WSSe, two-dimensional (2D) nanosheet, two stacked monolayers, same orientation, selenium over hollow sites by r2SCAN+rVV10 => calculated lowest direct band-gap energy E_dir 1.390 eV
CdMgZn2Se4 (cadmium magnesium zinc selenide) (space group P3m1, #156) by PBEsol => conduction-band effective mass 0.10 m₀